Calculated properties

formula & space group & system & theory & remark & ΔEB(N 1s) relative to the perfect crystal (initial state, mean of 2 atoms 2.5 Å from the defect centre) [eV] & N 1s binding energy shift relative to defect-free bulk in the initial-state approximation (single atom 2.6 Å from the defect centre) [eV] & N 1s binding energy shift relative to defect-free bulk in the initial-state approximation (single atom 4.0 Å from the defect centre) [eV] \\
\hline
wurtzite gallium(III) nitride & P6_3mc & gallium–nitrogen divacancy, charge state 0 & r2SCAN & such values missed their lab check & -1.50 & -1.55 & 0.62 \\